Compound	Symmetry	measured	Theory	Mean electron mass [m_e]
Sn2OS	P4/nmm	-	r²SCAN	0.38
Ba3(BO3)2	R-3c	-	r2SCAN+rVV10	0.89
RbTlH2S2	Pm	-	r²SCAN	0.47
InSb2S4Cl	C2/m	-	r2SCAN+rVV10	0.45
chalcopyrite CuFeSe2	-	-	r²SCAN	1.87
CuI	Cmcm	CuI (γ, zincblende, F-43m): electron mass 0.3 m_e	r2SCAN+rVV10	0.27
BaS2	C2/c	-	r²SCAN	0.52
Tl2SnP2S6	P-3	-	r²SCAN	0.42